r²SCAN with semicore states gives an O atom (bonded to 3 In and 1 Ga at 1.88 to 2.61 Å) in amorphous indium gallium zinc oxide with an atomic ratio of In:Ga:Zn = 4:1:1 (defect-free, melt-quenched sample 6) (remark: such values missed their lab check; a learned potential made the glass; the sign means little, as η is near 1) a quadrupole coupling C_Q of ¹⁷O of 2.01 MHz.
optB88-vdW//rev-vdW-DF2 predicts that Al(C₂H₅)₂I on the mixed aluminum/scandium-terminated Al₃Sc (111) surface (remark: the same calculation in rev-vdW-DF2 missed its lab check on binding energies; an adsorbate has partly split; some starts fell apart, so it may be short-lived) has a harmonic free energy of adsorption at 10 Pa (400 °C) of -0.12 eV.